Calculated properties

## initially bare Cu(111), then modified (added F: 1.5 per nm²), recoil ejection of F from the surface, kick along the outward normal to the F atom, which has 3 F-Cu bonds to the surface and is outermost, 0.66 nm² cell at 0 K
r²SCAN results
mean length of its F-Cu bonds to the surface (before the kick): 2.07 Å
q(F) of the kicked atom (Bader partitioning, before recoil): -0.73 e
average Bader charge on the bonded Cu neighbours prior to recoil: 0.19 e